First-principles data

We ran DFT (r2SCAN) on CaHg<sub>2</sub> (space group P6/mmm, #191) and found that its free-carrier plasma frequency is 5.2 eV, its Fermi-surface rms of the electron group velocity is 0.80 ×10⁶ m/s, its total DOS at the Fermi level (both spins) is 0.42 per eV per atom, its dimensionless electron–phonon coupling (EPC) strength λ is 0.48, its λ<sub>tr</sub> is 0.64 and its phonon energy ħω where cumulative λ<sub>tr</sub>(ω) reaches λ<sub>tr</sub>/2 is 4.7 meV.
When VWMo<sub>6</sub> (space group P4/mmm, #123) is calculated with DFT (r2SCAN), the free-carrier plasma frequency is 7.0 eV, the Fermi-surface rms of the electron group velocity is 0.76 ×10⁶ m/s, the Allen–Dynes logarithmically averaged phonon energy is 24 meV, the λ-weighted rms phonon frequency √⟨ω²⟩ is 26 meV, the product λ⟨ω²⟩ of electron-phonon coupling strength and mean-square phonon energy is 200 meV² and the phonon energy ħω where cumulative λ(ω) reaches λ/2 is 25 meV.
When Nb6Zn7 (space group R-3m) is calculated with DFT (r2SCAN), the free-carrier plasma frequency is 2.3 eV, the Fermi-surface rms of the electron group velocity is 0.33 ×10⁶ m/s, the Allen–Dynes logarithmically averaged phonon energy is 19 meV, the λ-weighted rms phonon frequency √⟨ω²⟩ is 20 meV, the product λ⟨ω²⟩ of electron-phonon coupling strength and mean-square phonon energy is 87 meV² and the phonon energy ħω where cumulative λ(ω) reaches λ/2 is 20 meV.
When Sr<sub>2</sub>Ca<sub>6</sub>Ir (space group Fm-3m, #225) is calculated with DFT (r2SCAN), the free-carrier plasma frequency is 2.5 eV, the Fermi-surface rms of the electron group velocity is 0.34 ×10⁶ m/s, the total DOS at the Fermi level (both spins) is 0.86 per eV per atom, the dimensionless electron–phonon coupling (EPC) strength λ is 0.15, the λ<sub>tr</sub> is 0.14 and the phonon energy ħω where cumulative λ<sub>tr</sub>(ω) reaches λ<sub>tr</sub>/2 is 8.6 meV.
We ran DFT (r2SCAN) on Ni<sub>2</sub>Ga<sub>3</sub> (space group P-3m1, #164) and found that its free-carrier plasma frequency is 5.5 eV, its Fermi-surface rms of the electron group velocity is 0.77 ×10⁶ m/s, its Allen–Dynes logarithmically averaged phonon energy is 19 meV, its λ-weighted rms phonon frequency √⟨ω²⟩ is 21 meV, its product λ⟨ω²⟩ of electron-phonon coupling strength and mean-square phonon energy is 80 meV² and its phonon energy ħω where cumulative λ(ω) reaches λ/2 is 20 meV.
When Pt<sub>5</sub>AlP (space group P4/mmm, #123) is calculated with DFT (r2SCAN), the free-carrier plasma frequency is 3.0 eV, the Fermi-surface rms of the electron group velocity is 0.65 ×10⁶ m/s, the total DOS at the Fermi level (both spins) is 0.13 per eV per atom, the dimensionless electron–phonon coupling (EPC) strength λ is 0.15, the λ<sub>tr</sub> is 0.17 and the phonon energy ħω where cumulative λ<sub>tr</sub>(ω) reaches λ<sub>tr</sub>/2 is 8.0 meV.
When PrSn<sub>3</sub> (space group Pm-3m, #221) is calculated with DFT (r2SCAN), the free-carrier plasma frequency is 7.3 eV, the Fermi-surface rms of the electron group velocity is 1.00 ×10⁶ m/s, the Allen–Dynes logarithmically averaged phonon energy is 7.1 meV, the λ-weighted rms phonon frequency √⟨ω²⟩ is 8.6 meV, the product λ⟨ω²⟩ of electron-phonon coupling strength and mean-square phonon energy is 95 meV² and the phonon energy ħω where cumulative λ(ω) reaches λ/2 is 6.5 meV.
We ran DFT (r2SCAN) on NiAs-type TiAs and found that its free-carrier plasma frequency is 3.5 eV, its Fermi-surface rms of the electron group velocity is 0.32 ×10⁶ m/s, its Allen–Dynes logarithmically averaged phonon energy is 22 meV, its λ-weighted rms phonon frequency √⟨ω²⟩ is 25 meV, its product λ⟨ω²⟩ of electron-phonon coupling strength and mean-square phonon energy is 200 meV² and its phonon energy ħω where cumulative λ(ω) reaches λ/2 is 23 meV.